Calculated properties

- Sc3MgY3S8 (R-3m, #166): r²SCAN permittivity at 633 nm (ε1) -0.90, permittivity at 633 nm (ε2) 1.8
- Ca2Pd5As2 (P4/mmm): r²SCAN permittivity at 633 nm (ε1) -3.6, permittivity at 633 nm (ε2) 16
- Rh2ScSi3 (I4/mmm, #139): r²SCAN permittivity at 633 nm (ε1) -1.5, permittivity at 633 nm (ε2) 14
- Sn6NiMgSr2 (P-3m1, #164): r²SCAN permittivity at 633 nm (ε1) -9.0, permittivity at 633 nm (ε2) 22
- CsCl-type RhIn (Pm-3m): r²SCAN permittivity at 633 nm (ε1) -0.33, permittivity at 633 nm (ε2) 17
- Ag3IrSc4 (R-3m, #166): r²SCAN permittivity at 633 nm (ε1) -3.0, permittivity at 633 nm (ε2) 9.5
- Cd4Na3F12 (Im-3, #204): r²SCAN permittivity at 633 nm (ε1) 0.68, permittivity at 633 nm (ε2) 0.59
- Ru2MgSi (Fm-3m, #225): r²SCAN permittivity at 633 nm (ε1) -2.4, permittivity at 633 nm (ε2) 3.5